Computed values

Crystal & Space group & Case & Functional & Remark & ΔH$_{f}$ [eV/atom] & lab value \\
\hline
thortveitite-type indium germanate & - & - & DFT-LDA & doubtful: it includes the strain energy of another functional's geometry & -1.94 & - \\
Mo$_{2}$HfWSe$_{8}$ & Pmm2 & - & SCAN & doubtful: it includes the strain energy of another functional's geometry & -0.71 & - \\
cubic GeTe & Fm-3m & - & DFT (PBE) & doubtful: it includes the strain energy of another functional's geometry & -0.07 & GeTe (R3m): formation enthalpy -7.8 kcal/mol (298 K) \\
MoWGeSi$_{3}$ & Amm2 & - & PET-MAD-S 1.6 (machine-learned potential) & - & -0.26 & - \\
Ba2Sr2BiSb & Imm2 & - & DFT (PBEsol) & - & -0.83 & - \\
Al$_{5}$GaSb$_{5}$As & Pmm2 & - & r2SCAN meta-GGA & - & -0.30 & - \\
Zr$_{4}$CN$_{3}$ & Cmmm & - & PET-OMAD-S (machine-learned potential) & - & -1.75 & - \\
CaIn & I4/mmm & - & PET-OMat-S (machine-learned potential) & - & -0.49 & - \\
Pb$_{4}$TeSe$_{3}$ & - & ultrathin sheet & PET-OMAD-S (machine-learned potential) & - & -0.37 & - \\
MoWO$_{6}$ & Pmn2$_{1}$ & - & r2SCAN meta-GGA & doubtful: it includes the strain energy of another functional's geometry & -2.14 & - \\
Bi2Te3 & R-3m & - & DFT-LDA & - & -0.21 & formation enthalpy -78.24 kJ/mol (298 K) \\
bismuth sulfide & R$\bar{3}$m & ultrathin sheet, 1L & r2SCAN+D4 & doubtful: it includes the strain energy of another functional's geometry & -0.44 & - \\
Mg$_{6}$As$_{3}$P & R$\bar{3}$m & - & DFT (PBEsol) & - & -0.45 & - \\
NbHf$_{2}$CN$_{2}$ & Pmm2 & - & revPBE & doubtful: it includes the strain energy of another functional's geometry & -1.32 & - \\
Nb$_{2}$Se$_{3}$ & P2$_{1}$/m & - & r2SCAN meta-GGA & doubtful: it includes the strain energy of another functional's geometry & -1.00 & - \\
Ga$_{2}$In$_{3}$As$_{4}$Sb & Imm2 & - & MACE-MPA-0 (machine-learned potential) & - & -0.23 & - \\
tantalum disulfide & R$\bar{3}$m & ultrathin sheet, 1L & SevenNet-0 (machine-learned potential) & doubtful: it includes the strain energy of another functional's geometry & -1.03 & - \\
SiGe$_{4}$C & Cm & - & PBE+D3(BJ) & doubtful: it includes the strain energy of another functional's geometry & 0.36 & - \\
Cd$_{2}$AsCl & P3m1 & - & MACE-MPA-0 (machine-learned potential) & doubtful: it relaxed to a cell whose proportions differ from the given one's by over 8% & -0.41 & - \\
barium iron tantalate & P4/mmm & - & revTPSS & doubtful & -2.61 & - \\
GaAlSb2 & Cm & - & DFT (PBE) & - & -0.17 & - \\
Ca2GaSn & Amm2 & - & PET-OMat-S (machine-learned potential) & - & -0.58 & - \\
AlGa$_{2}$PAs$_{2}$ & C2 & - & r2SCAN meta-GGA & doubtful: it includes the strain energy of another functional's geometry & -0.53 & - \\
Al2B3N5 & C2 & - & PET-OMat-S (machine-learned potential) & - & -1.09 & - \\
Te$_{3}$SeO$_{12}$ & P$\bar{1}$ & - & PBE+D3(BJ) & doubtful: it includes the strain energy of another functional's geometry & -0.46 & - \\
ZnCdMgO$_{3}$ & Imm2 & - & MACE-MPA-0 (machine-learned potential) & - & -1.81 & - \\
Y2AlGaO6 & R-3 & - & DFT (PBE) & - & -2.95 & - \\
InGaO$_{3}$ & R$\bar{3}$ & - & SevenNet-0 (machine-learned potential) & - & -1.70 & - \\
W$_{2}$Ti & P$\bar{3}$m1 & - & DFT (PBEsol) & - & -0.08 & - \\
Cs3CdPb2F9 & P-3m1 & - & PW91 & - & -2.67 & - \\
ZnCdSeTe & P3m1 & - & DFT (PBE) & - & -0.49 & - \\
Si$_{2}$SnGe & P31m & - & r2SCAN+rVV10 & - & 0.09 & - \\